Computed values

[r2SCAN+rVV10] C16H30N2O4 in C2: elastic constant (C46) = -3.0 GPa
[r2SCAN] Ti₂Al in P6₃/mmc: elastic constant (C11) = 230 GPa, elastic constant (C12) = 102 GPa, elastic constant (C13) = 48.6 GPa, elastic constant (C33) = 244 GPa, elastic constant (C44) = 75.8 GPa
[r2SCAN] Ag₂CdSiSe₂S₂ in Fmm2: elastic constant (C11) = 81.3 GPa, elastic constant (C12) = 39.3 GPa, elastic constant (C13) = 48.8 GPa, elastic constant (C22) = 91.8 GPa, elastic constant (C23) = 51.8 GPa, elastic constant (C33) = 73.5 GPa
[r2SCAN+rVV10] C₁₀H₁₂Cu₂N₁₀O₂ in P2₁/c: elastic constant (C44) = 9.8 GPa, elastic constant (C55) = 17.3 GPa, elastic constant (C66) = 6.4 GPa, elastic constant (C15) = -7.6 GPa, elastic constant (C25) = -1.2 GPa, elastic constant (C35) = -14.8 GPa
[r2SCAN] Sr₂PdIn₈ in P4/mmm: elastic constant (C11) = 85.1 GPa, elastic constant (C12) = 25.6 GPa, elastic constant (C13) = 29.6 GPa, elastic constant (C33) = 76.4 GPa, elastic constant (C44) = 27.8 GPa, elastic constant (C66) = 25.9 GPa
[r2SCAN] ScOsB₂ in Pnma: elastic constant (C11) = 408 GPa, elastic constant (C12) = 93.4 GPa, elastic constant (C13) = 158 GPa, elastic constant (C22) = 471 GPa, elastic constant (C23) = 193 GPa, elastic constant (C33) = 408 GPa
[r2SCAN] In4GeS3 in I4/mmm: elastic constant (C11) = 117 GPa, elastic constant (C12) = 42.1 GPa, elastic constant (C13) = 41.8 GPa, elastic constant (C33) = 120 GPa, elastic constant (C44) = 31.5 GPa, elastic constant (C66) = 32.2 GPa
[r2SCAN] Rh2Sb in Pnma: elastic constant (C11) = 200 GPa, elastic constant (C12) = 154 GPa, elastic constant (C13) = 133 GPa, elastic constant (C22) = 289 GPa, elastic constant (C23) = 164 GPa, elastic constant (C33) = 298 GPa
[r2SCAN] CaAgIn₆ in Cmmm: elastic constant (C11) = 55.3 GPa, elastic constant (C12) = 34.8 GPa, elastic constant (C13) = 46.8 GPa, elastic constant (C22) = 57.6 GPa, elastic constant (C23) = 25.1 GPa, elastic constant (C33) = 74.3 GPa
[r2SCAN+rVV10] Pt2RhS6 in C2/m: elastic constant (C46) = 10.0 GPa
[r2SCAN] NbMo3Fe8 in P3m1: elastic constant (C11) = 351 GPa, elastic constant (C12) = 126 GPa, elastic constant (C13) = 119 GPa, elastic constant (C33) = 358 GPa, elastic constant (C44) = 98.7 GPa, elastic constant (C14) = 1.8 GPa
[r2SCAN] Zr₂TaMo₃ in R3̄m: elastic constant (C11) = 280 GPa, elastic constant (C12) = 150 GPa, elastic constant (C13) = 135 GPa, elastic constant (C33) = 286 GPa, elastic constant (C44) = 58.3 GPa, elastic constant (C14) = 3.4 GPa
[r2SCAN+U+rVV10] CsVI3 in P63/mmc: elastic constant (C11) = 32.1 GPa, elastic constant (C12) = 10.1 GPa, elastic constant (C13) = 7.0 GPa, elastic constant (C33) = 35.7 GPa, elastic constant (C44) = 2.5 GPa
[r2SCAN] La₄AuIn₃ in P4/mmm: elastic constant (C11) = 68.0 GPa, elastic constant (C12) = 38.1 GPa, elastic constant (C13) = 50.7 GPa, elastic constant (C33) = 70.5 GPa, elastic constant (C44) = 31.0 GPa, elastic constant (C66) = 34.4 GPa
[r2SCAN] Hf₅Ru₄Zn in P4/mmm: elastic constant (C11) = 363 GPa, elastic constant (C12) = 103 GPa, elastic constant (C13) = 114 GPa, elastic constant (C33) = 296 GPa, elastic constant (C44) = 89.9 GPa, elastic constant (C66) = 89.8 GPa
[r2SCAN+U] Ca₂Cr₂O₇ in P1̄: elastic constant (C11) = 184 GPa, elastic constant (C12) = 47.2 GPa, elastic constant (C13) = 62.7 GPa, elastic constant (C22) = 160 GPa, elastic constant (C23) = 42.0 GPa, elastic constant (C33) = 139 GPa